## Lu2Ni2In (100) surface [P4/mbm, no. 127], 10.8 Å film
r²SCAN+SOC results
vacuum work function: 3.2 eV

## Ca2O2Cl3 (010) surface [C2/m, no. 12], 4.0 Å film
DFT (PBEsol) results
vacuum work function: 6.5 eV

## CaLaPd4Ga2, (11-20) film, about 9 Å thick
DFT (r2SCAN) results
vacuum work function: 3.6 eV

## HfAuAl (11-20) surface [P-6m2, no. 187], 11.0 Å film
DFT (PBEsol) results
vacuum work function: 4.6 eV